Computed values

At the PBEsol on HSE06+D3(BJ) geometries level, the mean line of the regular W atoms inside the monolayer WSe2 in a stack of amorphous Al2O3 film on a monolayer of WSe2 (remark: one small model of the interface) shows an RMS deviation of per-atom initial-state W 4f shifts from their mean of 0.02 eV.